Compound  Symmetry  Case  Theory  Remark  Result
methyl-terminated amorphous SiO$_{2}$ with residual OH (2.8 Si-CH$_{3}$ and 1.4 OH per nm²), a model of SiOCH  -  reaction O-H* + BuCHCH2 → O-(BuCHCH2·H)* (BuCHCH2 = 1-hexene), surface cell area 1.45 nm², p = 10 Pa  transition-state theory on ωB97M-V//r2SCAN+rVV10  r2SCAN+rVV10 missed its lab check on sticking probabilities; one patch of a glass that a learned potential made; the slab may have a lower form  k$_{B}$ T² d ln k/dT for the reaction from the adsorbed state at 250 °C 1.93 eV; log10(k/s⁻¹) from the adsorbed state at 250 °C -7.0; log10 of the reverse rate constant in s⁻¹ at 250 °C -9.1; lg of the reactive collision probability at the surface at 250 °C -18.4
reaction Ru(acac)3* + H* → Ru(acac)2* + Hacac* on Ru(10-15)  -  Hacac: acetylacetone (enol), acac: acetylacetonate  optB88-vdW//rev-vdW-DF2  this method puts whole depositions too far uphill  reaction energy with each species adsorbed separately -0.81 eV
amorphous ternary oxide containing indium and gallium in a mole ratio of 1 to 1  -  O atom (bonded to 4 In; 3.23 Å from the defect) at an O vacancy holding one H (charge +1; as H on metal; the missing O was bonded to 2 In and 1 Ga; nearest metals In at 1.8 Å, In at 2.0 Å, Ga at 2.8 Å, In at 3.6 Å and Ga at 3.7 Å)  r2SCAN meta-GGA  such values missed their lab check; a learned potential made the glass; includes a lasting rearrangement of the glass  ¹⁷O quadrupole coupling constant (C_Q) -3.59 MHz; quadrupolar asymmetry parameter η$_{Q}$ 0.61
In-Ga-Zn oxide (amorphous, 3:2:1 metal atomic ratio)  -  Ga atom (bonded to 5 O; 3.31 Å from the defect) at interstitial H (charge -1; as H on metal; nearest metals In at 1.9 Å, In at 1.9 Å, Zn at 2.7 Å, In at 3.2 Å and In at 3.3 Å)  LAK on r2SCAN geometries  such values missed their lab check; a learned potential made the glass; usually not the lowest form at this charge  ⁷¹Ga C_Q 9.1 MHz
InGaZnO$_{4}$ in the amorphous phase  -  O atom (bonded to 1 In and 2 Ga; 2.43 Å from the defect) at an O vacancy (charge +2; the missing O was bonded to 3 In and 1 Ga; nearest metals Ga at 2.1 Å, In at 2.3 Å, In at 2.4 Å, In at 2.5 Å and Zn at 3.1 Å)  r2SCAN meta-GGA  not checked against measurements; a learned potential made the glass; includes a lasting rearrangement of the glass; without the cell's charged background, about 0.2 eV higher per unit of positive charge; with the core hole its sign may differ  initial-state contribution to the O 1s binding energy shift from the average over O atoms in the defect-free film 0.24 eV; change in the atom's initial-state O 1s binding energy on introducing the defect 0.53 eV
pristine TiN(100)  -  reaction Ru(dmbd)(CO)3 → Ru(dmbd)(CO)2* + CO* (Ru(dmbd)(CO)3 = tricarbonyl(2,3-dimethylbutadiene)ruthenium) at a full inhibitor layer of butanal (bound by butanal → C4H7O* + ½ H2; 5.6 per nm²), 1.78 nm² supercell  rev-vdW-DF2//r2SCAN+rVV10  not checked against measurements; the inhibitors move aside, over an unknown barrier  ΔE$_{rxn}$ (separated reactants → adsorbed products) 2.35 eV
cubic gallium phosphide  -  P vacancy, charge +2, spin 1/2, about C3v symmetry, nucleus: P with 4 Ga at 2.35 to 2.37 Å, 5.77 Å from the atom with the most spin, mean of 6 alike  r2SCAN on HSE06 geometries  this charge is never the stable one  atomic spin population (Voronoi partitioning) 0.004 electrons
bond scission of adsorbed CH$_{3}$CCCCH$_{3}$ that gives CH$_{3}$CCCCH$_{2}$* and H* on molybdenum (110)  -  -  rev-vdW-DF2  this method missed its lab check  activation energy (E$_{a}$) relative to the adsorbed reactant state 0.60 eV
Ta(HI)NI$_{3}$ adsorbed on the N-terminated (10-11) surface of ε-TaN  -  -  r2SCAN+rVV10//rev-vdW-DF2  the same calculation in rev-vdW-DF2 missed its lab check; some starts fell apart, so it may be short-lived  ΔE$_{form}$ (ref. Ta(s), HI(g), NH$_{3}$(g), H$_{2}$(g)) -7.34 eV
W substituting for Ga together with added H near the amorphous SiO$_{2}$/amorphous InGaZnO$_{4}$ interface (structural model 2)  -  distance from interface 1 into the amorphous InGaZnO$_{4}$: 2.5 Å  HISS  one site in one model; a metastable level in HSE06; the glass itself may hold the carrier; the passivant doesn't stay bonded at the defect; includes a wider rearrangement of the stack; an unsure charge correction; its depth differs with its charge; the same calculation in HSE06 missed its lab check  defect level (+3/+2) above E$_{V}$ of a-InGaZnO$_{4}$ 2.83 eV
H$_{2}$PO$_{4}$⁻ attack on a Hf(OH)$_{3}$-OHf(OH)$_{3}$ cluster representing HfO$_{2}$ with Hf–O bond rupture in aqueous medium  -  3 additional explicit water molecules, 1 M etchant, pathway in which the metal first binds the incoming group  ωB97M-V/C-PCM//B3LYP-D4  this method missed its lab check; includes the metal's uptake of water; the metal may hold too few waters; forms with a further bridge, which can be much lower, were left out  Gibbs free energy of the product complex relative to the separated reactants at 25 °C -80.0 kJ mol⁻¹
sapphire (aluminum oxide)  -  Ge atom occupying an Al lattice site  DD-RSH-CAM  -  nearest-neighbor Ge-O distance (charge state +1) 1.83 Å; off-center displacement of Ge (charge state +1) 0.02 Å; nearest-neighbor Ge-O distance (charge state -1) 2.06 Å; off-center displacement of Ge (charge state -1) 0.28 Å; nearest-neighbor Ge-O distance (charge state -3) 2.05 Å; off-center displacement of Ge (charge state -3) 0.68 Å
beta-Ga2O3  C2/m  Ni on Ga's site, charge -1, spin 1, on the Ga site with 6 O at a mean 2.00 Å, about Cs symmetry, nucleus: Ga with 6 O at 1.90 to 2.12 Å, 3.02 Å from the atom with the most spin, mean of 2 alike  HSE06 hybrid DFT  -  ⁶⁹Ga quadrupole coupling constant -8.15 MHz; electric field gradient asymmetry parameter 0.34; atomic spin population (Voronoi partitioning) 0.000 electrons; s-orbital spin population in the atom's PAW sphere -0.001 electrons
Ga-P hydrolysis step in acidic wet etching of GaP (modeled by the Ga(OH)$_{2}$(H$_{2}$O)-PH$_{2}$ cluster) with aqueous H$_{3}$O⁺  -  6 more waters included explicitly, 1 mol dm⁻³ etchant, proceeds by hydrolysis  ωB97M-V/SMD//B3LYP-D4  this method missed its lab check; includes the metal's uptake of water; the metal may hold too few waters  Gibbs free energy of the reactant complex relative to the separated reactants at 25 °C -31.3 kJ mol⁻¹; Gibbs energy of the first transition state relative to the separated reactants (2 H transfers, 25 °C) 40.5 kJ/mol; ΔG(separated reactants → intermediate) at 25 °C (bond intact, no new groups on the metal other than aqua ligands) -14.5 kJ mol⁻¹; Gibbs free energy of the product complex relative to the separated reactants at 25 °C -29.1 kJ mol⁻¹
bulk HfO$_{2}$ crystal with the polar Pca2_1 structure  -  zero external stress  HSE06 on r2SCAN+rVV10 geometries  not checked against measurements  theoretical band gap 6.12 eV
hexagonal boron nitride  -  Ni interstitial  DD-RSH-CAM  a lower state may be missing; this method missed its lab check on levels  full width at half maximum of the emission band at 300 K for electron capture at charge +2 0.63 eV